We ran rev-vdW-DF2 on substitutional P on the Te site in 2H-Te2W (1 in 16) (remark: doubtful: the moment doesn't fit the electron count, so bands are partly filled on this k-mesh) and found that its total magnetic moment per cell is 0.560 Bohr magnetons and its maximum local spin moment is 0.072 Bohr magnetons.
We ran AM05 on a neutral vacancy on the Ti sublattice (site 1 of 2) in BaO6SrTi2 (Cm) (30-atom cell) and found that its total magnetic moment per cell is 3.999 Bohr magnetons and its maximum local spin moment is 0.634 Bohr magnetons.
When a neutral Se vacancy in Hf2S3Se (P3m1) (24-atom cell) is calculated with PBE+D3(BJ) (remark: doubtful: the moment doesn't fit the electron count, so bands are partly filled on this k-mesh), the total magnetic moment per cell is 0.672 Bohr magnetons and the maximum local spin moment is 0.048 Bohr magnetons.
When substitutional As on the Se site in LuRbSe2 (R-3m) (1 in 14) is calculated with DFT (PBE), the total magnetic moment per cell is 0.992 Bohr magnetons and the maximum local spin moment is 0.253 Bohr magnetons.